Calculated properties

At the rev-vdW-DF2 level, an ordered monolayer of the phosphonic acid C6H7O3P (R-PO(OH)2 → RPO3* + H2, R = phenyl) on clean Ta(110) (grafting density 5.21 molecules/nm², 2 per simulation cell) shows a mean number of surface anchoring bonds of 5 per molecule and an average length of the bonds between the molecule's oxygen and surface tantalum of 2.25 Å.

At the rev-vdW-DF2 level, an ordered monolayer of the carboxylic acid C3H6O2 (R-COOH → RCOO* + ½ H2, R = ethyl) on clean Ir(111) (grafting density 5.24 molecules/nm², 1 per simulation cell) shows a mean number of surface anchoring bonds of 2 per molecule and an average length of the bonds between the molecule's oxygen and surface iridium of 2.11 Å.